r²SCAN + Kubo-Greenwood on PBEsol geometries gives randomly placed S atoms on C sites in TaC (Fm-3m) (2.9 per 100 lattice sites, or 6% of the C sites, atoms at rest, averaged over directions) (remark: not checked against measurements) a residual (zero-temperature) resistivity of 30.9 μΩ cm and a residual resistivity per unit defect concentration of 11 μΩ cm per % of sites.
PBEsol + Kubo-Greenwood gives Ta2Si with an amorphous structure (melt-quenched, atoms at rest) (remark: the same calculation in r2SCAN missed its lab check on glasses; a learned potential made the glass) a residual electrical resistivity ρ_res of 176 μΩ cm.
PBEsol + Kubo-Greenwood gives randomly placed Sc atoms on Al sites in Al3Sc (Pm-3m) (2.9 per 100 lattice sites, or 4% of the Al sites, atoms at rest, averaged over directions) (remark: not checked against measurements) a residual (zero-temperature) resistivity of 40.1 μΩ cm and a residual resistivity per unit defect concentration of 14 μΩ cm per % of sites.
LDA + Kubo-Greenwood on PBEsol geometries gives HfSi2 with an amorphous structure (melt-quenched, atoms at rest) (remark: the same calculation in r2SCAN missed its lab check on glasses; such Si-rich glasses come out far too low; a learned potential made the glass) a residual electrical resistivity ρ_res of 157 μΩ cm.
r²SCAN + Kubo-Greenwood on PBEsol geometries predicts that antisite disorder in Al2Y (Fd-3m) (long-range order parameter 0.01, where 1 is ordered and 0 random, atoms at rest, averaged over directions) (remark: not checked against measurements; the lattice partly rebuilt itself on relaxing; a cell changed shape, which a film might not allow) has a residual (zero-temperature) resistivity of 157 μΩ cm.
r²SCAN + Kubo-Greenwood on PBEsol geometries gives randomly distributed Si_Pt substitutional defects in PtSi (No. 62) (3.0 per 100 lattice sites, or 6% of the Pt sites, atoms at rest, averaged over directions) (remark: not checked against measurements; the perfect host distorts too; part may come from the host's own distortion; many defects may have changed form on relaxing) a residual (zero-temperature) resistivity of 96.9 μΩ cm and a residual resistivity per unit defect concentration of 32 μΩ cm per % of sites.
LDA + Kubo-Greenwood on PBEsol geometries predicts that site-exchange disorder in RuSi (No. 221) (long-range order parameter 0.91, where 1 is ordered and 0 random, atoms at rest, averaged over directions) (remark: not checked against measurements) has a residual (zero-temperature) resistivity of 107 μΩ cm.
PBEsol + Kubo-Greenwood gives a random distribution of copper vacancies in Al2Cu (No. 140) (11.9 per 100 lattice sites, or 36% of the Cu sites, atoms at rest, averaged over directions) (remark: not checked against measurements; a cell changed shape, which a film might not allow) a residual (zero-temperature) resistivity of 13.8 μΩ cm and a residual resistivity per unit defect concentration of 1.2 μΩ cm per % of sites.